[CCSD(T)//ωB97X-D3(BJ)] gas-phase dissociative ionization e⁻ + nPr → C2H4 + CH3⁺ + 2 e⁻, parent molecule: propyl radical (remark: not checked against measurements): thermochemical threshold E_th(0 K) = 10.75 eV
[transition-state theory on optB88-vdW//r2SCAN+rVV10] SiC (4H polytype, (0001) surface, one OH bound to each top Si), (dimethylamino)trimethylsilane adsorbed, 0.98 nm² supercell (remark: not checked against measurements; on the hexagonally stacked one of this polytype's two terraces): E_a(molecular desorption, 250 °C) in the Arrhenius rate law = 0.67 eV, log10 of the rate constant for non-dissociative desorption in s⁻¹ at 150 °C = 9.9, log10 of the rate constant for non-dissociative desorption in s⁻¹ at 250 °C = 11.4, log10 of the rate constant for non-dissociative desorption in s⁻¹ at 350 °C = 12.4, log10 of the rate constant for non-dissociative desorption in s⁻¹ at 450 °C = 13.2
[binary-encounter-Bethe (BEB) theory on Hartree-Fock orbitals with an ωB97M-V threshold] gaseous SiHMeCl, name: chlorohydrido(methyl)silicon (remark: not checked against measurements): peak total electron-impact ionisation cross-section = 9.71 Å², electron energy at the ionization cross section maximum = 66 eV
[r2SCAN+rVV10] bare, unpassivated NiSi(010) (space group No. 62, Pnma setting, b shortest), surface Si atom (bonded to 4 Ni and Si, and to C of the adsorbate; 0.2 Å above the adsorbate-free surface's top heavy atom; one of 3 alike) beside intact adsorbed aniline, adsorption density 0.89 nm⁻² (remark: the thin slab distorts; the surface is metastable, as it has a lower form): min. Si-Ni bond distance = 2.33 Å, maximum Si–Ni bond length = 2.52 Å, bond distance R(Si–Si) = 2.45 Å, Si–C bond length to the adsorbate = 2.05 Å
[HSE06 on r2SCAN geometries] InGaZnO4 in a low-density amorphous state at 5.24 g/cm³, O atom (bonded to 2 In and 1 Ga; to 3 In and 1 Ga without the defect; 1.62 Å from the defect) at an O vacancy holding two H (charge +2; as one H on metal and a hydroxyl; the missing O was bonded to 2 Ga and 1 Zn; nearest metals Ga at 1.9 Å, Ga at 1.9 Å, Zn at 2.6 Å, In at 3.6 Å and Ga at 3.8 Å) (remark: such values missed their lab check; a learned potential made the glass): ¹⁷O NMR quadrupolar coupling parameter C_Q = -2.27 MHz
[RPBE at r2SCAN's lattice] ordered Hf0.5Zr0.5O2 (Pc), complex formed by a H interstitial and a C atom occupying an O lattice site, polar orthorhombic phase, Hf and Zr in alternate (001) planes, charge +3, at a 3-fold site of O, C1 symmetry, local vibrational mode: the 3rd highest of 5, a bend or wag of H across its bond to C (remark: the structure may be metastable in r2SCAN): vibrational frequency in the harmonic approximation = 1164 cm^-1
[B2GP-PLYP-D3(BJ)//ωB97X-D3(BJ)] gaseous RhF6, name: rhodium hexafluoride (remark: not checked against measurements): vertical IP = 14.73 eV, adiabatic ionization energy (cation is a weakly bound complex of fragments) = 14.12 eV, E(neutral) − E(anion) with both at the neutral equilibrium geometry = 5.98 eV, adiabatic electron affinity (AEA) = 6.26 eV, VDE of the anion = 6.31 eV
[RPBE//rev-vdW-DF2] surface reaction W(CH2)(CH3)5_ads → W(CH3)5_ads + CH2_ads on tetragonal WSi2(112), Si termination (remark: the surface itself rearranges; the barrier may be far too high, as the path may not begin at the reactant's lowest pose; no saddle, as the path falls straight to the products): energy of the highest point on the proposed path relative to the adsorbed reactant = 0.98 eV
[ωB97X-D3(BJ)] gaseous Ru(Me-amd)(CO)2, name: dicarbonyl(N,N'-dimethylacetamidinato)ruthenium: Ru Hirshfeld charge = 0.36 e, Hirshfeld charge on the N,N'-dimethylacetamidinato ligand = -0.16 e, Hirshfeld fragment charge of each CO ligand = -0.10 e, Hirshfeld spin population on the Ru atom = 0.99, Hirshfeld spin population on the N,N'-dimethylacetamidinato ligand = 0.02, Hirshfeld spin population on each CO ligand = -0.01
[HSE06 on r2SCAN geometries] amorphous In-Ga-Zn-O (In:Ga:Zn = 1:1:2), Zn atom (bonded to 4 O at 1.88 to 2.07 Å), pristine, quenched model 3 (remark: such values missed their lab check; a learned potential made the glass): ⁶⁷Zn C_Q = -27.4 MHz
[DD-RSH-CAM] YAG (yttrium aluminum garnet) (Ia-3d), B atom occupying an O lattice site (remark: the host's gap may be too wide): (2+/3+) level relative to the valence band maximum = 5.36 eV, (2+/3+) level's depth below the conduction band minimum = 2.73 eV, (-/0) level relative to the valence band maximum = 5.79 eV, (-/0) level's depth below the conduction band minimum = 2.30 eV, (2-/-) level relative to the valence band maximum = 6.82 eV, (2-/-) level's depth below the conduction band minimum = 1.27 eV
[LAK on r2SCAN geometries] amorphous Ga-Zn oxide (Ga:Zn = 2:1), O atom (bonded to 2 Ga and 1 Zn; 2.44 Å from the defect) at interstitial H (charge -1; as H on metal; nearest metals Ga at 1.6 Å, Ga at 1.9 Å, Ga at 2.6 Å, Zn at 2.7 Å and Zn at 3.2 Å) (remark: such values missed their lab check; a learned potential made the glass; usually not the lowest form at this charge): ¹⁷O NMR quadrupolar coupling parameter C_Q = 4.68 MHz